DFT results

a Bi<sub>2</sub>MoO<sub>6</sub> (110) [Pca2<sub>1</sub>]/molybdenum diselenide (0001) [P6<sub>3</sub>/mmc] junction, lattice match 2 was studied in r²SCAN+rVV10 with HSE06 band edges, where its barrier height for holes going from Bi<sub>2</sub>MoO<sub>6</sub> to MoSe<sub>2</sub> equals -1.53 eV and its barrier height for electrons going from MoSe<sub>2</sub> to Bi<sub>2</sub>MoO<sub>6</sub> equals 0.119 eV. Within r²SCAN+rVV10, I4/m Zr5Te4(100) on P63/mmc YSF(0001) is found to have a shortest interatomic distance across the interface of 2.18 angstrom and an interface dipole potential step ΔV of -0.493 eV. Within r²SCAN+rVV10, cadmium (0001) on fluorite-structured calcium fluoride (111) is found to have a separation between the metal and substrate slabs of 2.92 angstrom. Within r²SCAN+rVV10, magnesium (10-11) [P6<sub>3</sub>/mmc] on top of barium antimonate (11-20) [P-31m], lattice match 3 (remark: this method failed a lab check: work of separation) is found to have a work per unit area to separate the interface into two free surfaces of 2.87 J/m². the amorphous Mg<sub>0.7</sub>Al<sub>0.3</sub>O<sub>1.15</sub>/gallium nitride interface was studied in r²SCAN with hybrid band edges (remark: a learned potential made the glass), where its VBO (barrier for holes) equals 1.50 eV. ErMg (110) [Pm-3m] on germanium monosulfide (001) [Pnma] was studied in r²SCAN+rVV10 with HSE06 band edges (remark: this method failed a lab check: a barrier's change between two metals on one substrate; 4f levels left out), where its electron injection barrier equals 1.31 eV and its hole injection barrier equals 0.376 eV. calcium sulfide (100) [Fm-3m] on top of Ca<sub>4</sub>As<sub>2</sub>O (001) [I4/mmm] was studied in r²SCAN+rVV10, where its work per unit area to separate the interface into two free surfaces equals 0.506 J/m², its shortest interatomic distance across the interface equals 2.93 angstrom and its interface dipole potential step ΔV equals -0.260 eV. Within r²SCAN+rVV10, I-42d ZnCN2(110) on Cmcm Gd3NbO7(111) is found to have a work per unit area to separate the interface into two free surfaces of 1.34 J/m², a shortest interatomic distance across the interface of 1.88 angstrom and an interface dipole potential step ΔV of 2.37 eV.